With PBEsol, we obtain for a neutral Te vacancy (next to 3 Ga) in CuGa5Te8 (P-42m) (28-atom cell, from the pure elements) an E_form of 2.07 eV.

With r²SCAN+SOC, we obtain for a neutral missing Ru atom (next to 6 Ru, 6 Ti and 2 Zn) in Ti5Ru6Zn (Immm, #71) (24 atoms per supercell, pure elements as reference) (remark: doubtful: it includes the strain energy of another functional's geometry) an E_form of 2.31 eV.

With PBEsol, we obtain for a neutral As antisite on the S site (site 2 of 2) in Sc4SiAsS2 (P2/m, #10) (32 atoms per supercell, pure elements as reference) an E_form of 1.30 eV.

With r²SCAN+D3(BJ)-ATM+SOC, we obtain for a neutral Al antisite on the In site (13-fold site) in In2Al (Fddd, #70) (36-site supercell, μ_In at the In-rich limit) (remark: doubtful: it includes the strain energy of another functional's geometry) an E_form of 0.19 eV.

With SevenNet-l3i5 (machine-learned potential), we obtain for a neutral missing Ta atom (4-fold site) in BaTa5O8 (P4/m, #83) (28 atoms per supercell, pure elements as reference) an E_form of 3.08 eV.

With r2SCAN, we obtain for a neutral Cu vacancy in CsSc3Cu2Te6 (C2/m) (36-atom cell, from the pure elements) an E_form of 0.35 eV.

Calculations on a neutral missing Ba atom in Ba2Zn3In2 (C2/m, #12) (28 atoms per supercell, pure elements as reference) with LDA (remark: doubtful: it includes the strain energy of another functional's geometry) yield an E_form of 3.18 eV.

Calculations on a neutral Zr antisite on the Ba site (site 2 of 2) in Ba3ZrTi2O9 (P-3m1, #164) (30 atoms per supercell, pure elements as reference) with PET-OMat-S (machine-learned potential) (remark: doubtful: the cell's symmetry or starting geometry may have kept it from a lower structure) yield an E_form of 3.98 eV.

Calculations on a neutral missing Zr atom in Sc2Zr2Ag (I4/mmm, #139) (25 atoms per supercell, pure elements as reference) with HSE06 (remark: doubtful: it includes the strain energy of another functional's geometry) yield an E_form of 2.08 eV.

With PBEsol, we obtain for a neutral La antisite on the Zn site (site 3 of 3) in La2CuZn4Al3 (P-4m2, #115) (30 atoms per supercell, pure elements as reference) an E_form of 1.43 eV.

Calculations on neutral Cu in an interstitial position in MoSi2C3 (P6_3mc, #186) (48 atoms per supercell, pure elements as reference) with HSE06 (remark: doubtful: it includes the strain energy of another functional's geometry) yield an E_form of 3.30 eV.

With SevenNet-0 (machine-learned potential), we obtain for a neutral N antisite on the Al site in Hf2AlN MAX phase (P6_3/mmc, #194) (32 atoms per supercell, pure elements as reference) an E_form of 0.76 eV.

With MACE-MPA-0 (machine-learned potential), we obtain for neutral O in an interstitial position in Sc6Ag5Cu (Immm, #71) (24 atoms per supercell, pure elements as reference) an E_form of -4.44 eV.

With HSE06, we obtain for a neutral missing In atom (next to 1 P and 3 Sb) in In2Al4PSb5 (P1, #1) (24 atoms per supercell, pure elements as reference) (remark: doubtful: it includes the strain energy of another functional's geometry) an E_form of 3.34 eV.

With r²SCAN+SOC, we obtain for a neutral missing S atom in LaYSeS (R3m, #160) (28 atoms per supercell, pure elements as reference) an E_form of 5.14 eV.

With HSE06, we obtain for a neutral Ag-on-Cu antisite in AuAgCu2 (Pmmm) (32-atom cell, from the pure elements) (remark: doubtful: it includes the strain energy of another functional's geometry) an E_form of 0.31 eV.